First-principles data

At the r2SCAN on HSE06 geometries level, Pt on Si's site next to S on Si's site in diamond cubic Si (Fd-3m) (charge -1, spin 1/2, about Cs symmetry, nucleus: Pt with 4 Si at 2.35 to 2.79 Å and 1 S at 2.40 Å, part of the defect and with the most spin) (remark: transition-metal guests' couplings missed their lab check; this charge is never the stable one; much of the isotropic part may be the PAW potential's error; the orbital term is left out, and may be large; in a test radical the isotropic part was over 25% off the all-electron value) shows an average of the three principal values of the ¹⁹⁵Pt hyperfine tensor of -370 MHz.